Relaxed structures from a DFT study of N on O's site next to Sn on Ga's site in InGaZnO4 (P2/m)

They can include metastable forms and reference structures, such as a clean host or a free molecule. Learned potentials proposed many of the starting structures, and made any amorphous part.

A periodic cell (Ga23In24NO95SnZn24, charge +2, net moment 2 μB), relaxed in HSE06:
168
Lattice="-6.6269 -7.6318 8.5523 -6.6422 7.5823 -8.6074 -3.3892 -9.5682 -8.6349" pbc="T T T"
O -9.953 -2.037 -14.939
O -13.351 -5.806 -12.829
O -6.692 -5.782 -12.776
O -8.354 -2.921 -12.775
O -10.032 -0.055 -12.752
O -9.999 -5.779 -12.682
O -11.635 -2.917 -12.687
O -8.32 2.813 -12.647
In -11.678 -4.855 -11.693
In -8.354 -4.838 -11.673
In -10.007 -2.008 -11.609
In -6.684 -1.958 -11.645
In -8.303 0.919 -11.595
O -11.712 -6.768 -10.702
O -8.374 -1.018 -10.665
O -8.354 -6.74 -10.561
O -6.707 -3.889 -10.643
O -10.01 -3.903 -10.548
Ga -14.957 -6.737 -8.722
Zn -11.679 -6.744 -8.72
Zn -5.103 -6.744 -8.708
Zn -6.709 -3.856 -8.667
Zn -8.338 -1.003 -8.668
Ga -8.401 -6.736 -8.637
Ga -10.028 -3.883 -8.603
Ga -5.024 -0.995 -8.6
Ga -6.667 1.858 -8.576
Ga -8.323 4.694 -8.585
O -13.403 -7.741 -8.448
O -6.774 -7.732 -8.401
O -8.408 -4.859 -8.402
O -10.061 -1.999 -8.444
O -6.707 3.74 -8.379
O -9.981 -7.671 -8.328
O -11.627 -4.812 -8.316
O -4.977 -4.847 -8.291
O -6.622 -1.921 -8.315
O -8.27 0.936 -8.304
O -13.379 -9.625 -6.473
O -14.933 -6.722 -6.468
O -8.421 -6.744 -6.471
O -10.043 -3.883 -6.474
O -11.685 -1.031 -6.48
O -9.963 -9.557 -6.363
O -6.756 -9.61 -6.447
O -11.596 -6.694 -6.366
N -5.101 -6.572 -6.437
O -13.243 -3.825 -6.364
O -6.628 -3.773 -6.365
O -3.411 -3.846 -6.45
O -8.27 -0.955 -6.357
O -5.046 -1.012 -6.446
O -6.696 1.835 -6.437
O -9.917 1.884 -6.351
O -8.35 4.669 -6.428
O -4.908 4.74 -6.284
Ga -14.928 -10.607 -6.161
Ga -8.361 -10.536 -6.168
Ga -10.005 -7.681 -6.166
Ga -11.639 -4.81 -6.163
Zn -11.67 -10.554 -6.091
Zn -5.081 -10.574 -6.057
Zn -13.252 -7.708 -6.065
Zn -6.759 -7.679 -6.112
Sn -3.334 -7.653 -6.143
Zn -8.341 -4.802 -6.083
Zn -9.982 -1.949 -6.069
Ga -6.659 -1.896 -6.131
Ga -8.298 0.924 -6.138
Ga -5.028 -4.659 -6.041
Zn -3.336 -1.899 -6.037
Zn -4.988 0.926 -6.046
Zn -6.636 3.765 -6.033
O -8.353 -10.526 -4.219
O -9.991 -7.675 -4.224
O -6.584 -7.609 -4.155
O -11.646 -4.818 -4.224
O -5.007 -4.802 -4.153
O -13.29 -1.958 -4.219
O -6.658 -1.942 -4.195
O -8.306 0.91 -4.2
O -10.012 -13.387 -4.101
O -11.647 -10.527 -4.101
O -13.299 -7.669 -4.088
O -8.29 -4.786 -4.104
O -9.948 -1.937 -4.092
O -3.32 -1.923 -4.053
O -11.6 0.911 -4.09
O -4.969 0.933 -4.058
In -11.671 -12.442 -3.112
In -8.354 -12.431 -3.122
In -9.998 -9.575 -3.105
In -6.674 -9.579 -3.112
In -11.639 -6.717 -3.099
In -8.337 -6.695 -3.121
In -13.286 -3.86 -3.101
In -9.98 -3.852 -3.099
In -11.62 -1.005 -3.096
In -8.312 -0.989 -3.076
In -4.997 -0.981 -3.066
In -1.673 -0.968 -3.061
In -9.952 1.854 -3.094
In -6.643 1.868 -3.062
In -3.329 1.877 -3.063
In -6.679 -3.83 -3.046
In -3.329 -3.819 -3.017
In -5.024 -6.682 -2.946
O -11.696 -14.381 -2.078
O -6.713 -11.49 -2.102
O -8.317 -8.607 -2.135
O -9.994 -5.768 -2.107
O -11.648 -2.914 -2.095
O -5.023 -2.899 -2.06
O -6.668 -0.048 -2.068
O -8.367 -14.343 -2.004
O -10.006 -11.492 -1.973
O -11.636 -8.623 -1.99
O -5.033 -8.612 -1.959
O -13.277 -5.757 -1.973
O -6.694 -5.752 -1.956
O -3.356 -5.744 -2.037
O -8.322 -2.892 -1.959
O -9.966 -0.04 -1.963
O -1.666 -2.859 -1.92
O -3.32 -0.022 -1.933
Zn -6.671 -11.459 -0.116
Zn -8.324 -8.608 -0.132
Zn -9.976 -5.759 -0.121
Zn -11.616 -2.921 -0.113
Zn -5.003 -2.891 -0.072
Zn -13.265 -0.123 -0.149
Zn -6.65 -0.038 -0.086
Ga -9.988 -11.489 -0.041
Ga -5.033 -8.61 0.004
Ga -6.687 -5.756 0.003
Zn -3.342 -5.733 -0.039
Ga -8.328 -2.903 -0.013
Ga -9.969 -0.055 -0.028
Ga -3.342 -0.057 -0.01
O -10.036 -9.611 0.138
O -8.392 -12.467 0.17
O -11.683 -6.749 0.159
O -5.071 -6.725 0.151
O -6.718 -3.876 0.18
O -8.366 -1.023 0.193
O -1.722 -0.997 0.242
O -9.958 -15.258 0.282
O -6.635 -9.53 0.28
O -8.281 -6.686 0.289
O -9.918 -3.832 0.292
O -3.29 -3.79 0.314
O -11.562 -0.98 0.301
O -4.94 -0.953 0.319
O -6.691 -5.769 2.141
O -8.339 -2.915 2.153
O -8.252 -8.567 2.254
O -9.898 -5.723 2.261
O -4.927 -2.846 2.28
Ga -6.641 -9.531 2.446
Ga -8.291 -6.691 2.44
Zn -8.305 -12.349 2.537
Zn -4.987 -6.684 2.538
Ga -9.923 -3.853 2.454
Zn -6.641 -3.834 2.54
Ga -3.316 -3.819 2.472
O -8.297 -6.687 4.394
In -6.634 -5.74 5.491
O -6.659 -7.639 6.512

A periodic cell (Ga23In24NO95SnZn24), relaxed in HSE06:
168
Lattice="-6.6269 -7.6318 8.5523 -6.6422 7.5823 -8.6074 -3.3892 -9.5682 -8.6349" pbc="T T T"
O -9.958 -2.029 -14.941
O -13.338 -5.798 -12.842
O -6.689 -5.788 -12.77
O -8.363 -2.915 -12.795
O -10.012 -5.768 -12.704
O -11.645 -2.908 -12.684
O -9.997 -0.077 -12.733
O -8.316 2.806 -12.649
In -11.678 -4.839 -11.701
In -8.361 -4.831 -11.698
In -6.688 -1.962 -11.659
In -10.006 -1.993 -11.626
In -8.32 0.903 -11.617
O -11.71 -6.757 -10.714
O -6.747 -3.868 -10.68
O -8.361 -1.025 -10.653
O -8.395 -6.714 -10.581
O -10.016 -3.89 -10.556
Ga -13.354 -9.618 -8.66
Ga -14.951 -6.745 -8.731
Zn -11.671 -6.739 -8.729
Zn -6.707 -3.841 -8.688
Zn -8.339 -1.004 -8.668
Ga -8.393 -6.743 -8.631
Zn -5.09 -6.678 -8.597
Ga -10.02 -3.89 -8.61
Ga -11.667 -1.03 -8.601
Ga -5.027 -1 -8.59
Ga -6.671 1.855 -8.578
O -13.378 -7.736 -8.455
O -6.827 -7.743 -8.54
O -4.986 -4.694 -8.46
O -8.412 -4.859 -8.411
O -10.055 -2.007 -8.416
O -6.712 3.74 -8.382
O -9.99 -7.665 -8.327
O -11.623 -4.808 -8.317
O -6.632 -1.906 -8.288
O -8.276 0.936 -8.292
O -13.373 -9.626 -6.481
O -6.752 -9.589 -6.47
O -8.406 -6.758 -6.466
O -14.94 -6.736 -6.453
N -5.092 -6.632 -6.498
O -10.038 -3.898 -6.456
O -11.682 -1.039 -6.462
O -9.964 -9.554 -6.359
O -11.593 -6.695 -6.354
O -3.427 -3.88 -6.443
O -13.245 -3.839 -6.358
O -5.051 -1.006 -6.426
O -6.695 1.838 -6.433
O -8.351 4.689 -6.44
O -6.618 -3.8 -6.338
O -8.267 -0.961 -6.339
O -9.912 1.888 -6.341
O -4.905 4.746 -6.288
Ga -14.944 -10.587 -6.178
Ga -8.345 -10.518 -6.175
Ga -9.991 -7.675 -6.158
Sn -3.405 -7.617 -6.172
Ga -11.637 -4.817 -6.154
Zn -11.668 -10.553 -6.078
Zn -5.082 -10.544 -6.058
Zn -13.268 -7.702 -6.072
Zn -8.321 -4.822 -6.075
Ga -5.033 -4.796 -6.093
Zn -9.975 -1.963 -6.069
Ga -6.65 -1.928 -6.136
Zn -3.351 -1.942 -6.056
Ga -8.297 0.918 -6.139
Zn -6.691 -7.642 -6.038
Zn -4.986 0.925 -6.028
Zn -6.641 3.776 -6.05
O -8.337 -10.515 -4.234
O -10 -7.674 -4.213
O -11.647 -4.824 -4.212
O -13.29 -1.972 -4.223
O -6.662 -1.938 -4.191
O -8.304 0.911 -4.199
O -10.012 -13.381 -4.101
O -11.645 -10.539 -4.096
O -13.291 -7.673 -4.088
O -8.301 -4.797 -4.083
O -5.011 -4.793 -4.146
O -9.948 -1.942 -4.086
O -3.32 -1.933 -4.068
O -11.604 0.915 -4.091
O -6.656 -7.649 -4.04
O -4.956 0.946 -4.046
In -8.346 -12.422 -3.144
In -9.996 -9.576 -3.113
In -6.685 -9.566 -3.076
In -11.642 -6.727 -3.088
In -8.334 -6.712 -3.076
In -13.294 -3.87 -3.101
In -9.976 -3.86 -3.089
In -6.667 -3.84 -3.064
In -11.623 -1.007 -3.104
In -8.308 -0.992 -3.072
In -4.993 -0.981 -3.074
In -1.679 -0.974 -3.071
In -9.951 1.86 -3.103
In -6.64 1.877 -3.069
In -11.663 -12.447 -3.04
In -5.032 -6.691 -3.013
In -3.347 -3.833 -3.045
In -3.321 1.885 -2.985
O -11.677 -14.381 -2.069
O -6.706 -11.489 -2.098
O -8.362 -8.632 -2.085
O -10.004 -5.774 -2.086
O -11.651 -2.92 -2.097
O -5.023 -2.889 -2.058
O -6.668 -0.041 -2.07
O -8.334 -14.328 -2.027
O -9.952 -11.461 -2.012
O -11.645 -8.631 -1.978
O -13.289 -5.767 -1.97
O -3.368 -5.753 -2.042
O -8.315 -2.894 -1.956
O -9.964 -0.039 -1.966
O -5.014 -8.608 -1.934
O -6.678 -5.74 -1.933
O -1.673 -2.873 -1.928
O -3.324 -0.057 -1.947
Zn -13.261 -0.101 -0.156
Ga -10.005 -11.473 -0.064
Zn -6.68 -11.468 -0.113
Zn -8.329 -8.61 -0.105
Zn -9.975 -5.762 -0.097
Zn -3.346 -5.734 -0.058
Zn -11.613 -2.921 -0.114
Zn -5.002 -2.883 -0.079
Zn -6.645 -0.029 -0.085
Ga -6.681 -5.751 0.007
Ga -8.326 -2.901 -0.009
Ga -1.686 -2.874 0.011
Ga -3.348 -0.03 0
O -9.862 -15.307 0.22
O -8.395 -12.466 0.159
O -10.036 -9.594 0.175
O -11.69 -6.75 0.163
O -5.066 -6.727 0.195
O -6.714 -3.87 0.198
O -8.361 -1.02 0.184
O -1.723 -0.992 0.216
O -6.627 -9.535 0.294
O -8.273 -6.681 0.298
O -9.917 -3.829 0.282
O -3.289 -3.793 0.315
O -11.553 -0.986 0.293
O -4.945 -0.954 0.32
O -8.345 -2.912 2.146
O -6.696 -5.764 2.153
O -9.899 -5.719 2.246
O -8.253 -8.571 2.26
O -4.923 -2.839 2.281
Ga -6.642 -9.542 2.444
Zn -8.326 -12.371 2.521
Ga -8.293 -6.692 2.46
Zn -4.989 -6.683 2.535
Ga -9.923 -3.85 2.481
Ga -3.311 -3.811 2.461
Zn -6.642 -3.825 2.551
O -8.305 -6.688 4.399
In -6.64 -5.731 5.519
O -6.656 -7.663 6.492
